Calculated properties

formula	symmetry	system	functional	remark	result
Al2SSe2	I41md	-	PET-OMat-S (machine-learned potential)	-	volume per atom 28.1 Å^3/atom
hexagonal Cu5Si (pentacopper silicide)	P-62m	-	optB88-vdW	-	formation enthalpy 0.00 eV/atom
trigonal AlSCl	P3m1	under uniaxial strain of +0.5% in the [1-100] direction	r²SCAN+D3(BJ)	-	lowest optical phonon frequency at Γ (imaginary shown as negative) 79.50 cm-1
trigonal Cu3ZrY2	P-3m1	-	r²SCAN	-	volume per atom 19.5 Å^3/atom
trigonal ordered K0.5Na0.5CuTe	P-3m1	-	MACE-MPA-0 (machine-learned potential)	-	elastic modulus C44 8.77 GPa; Hill-averaged Poisson ratio 0.268; longitudinal wave velocity of the polycrystalline aggregate 3.336 km s⁻¹; v_t (polycrystal) 1.877 km s⁻¹; elastic Debye temperature θ_D 206.1 K
A15 AuNb3	-	-	optPBE-vdW	-	electronic DOS in a window of about ±0.4 eV centered on the Fermi energy 1.195 states/eV per atom
rhombohedral ordered Hg0.25Zn0.75Se0.25Te0.75	R3m	keeping the HgZn3STe3 lattice	r²SCAN	without LO-TO splitting	top zone-centre optical mode 224 cm-1
tetragonal Os2LaSi2	I4/mmm	keeping the TbOs2Si2 lattice	LDA+U+SOC	-	electronic DOS in a window of about ±0.4 eV centered on the Fermi energy 0.530 states/eV per atom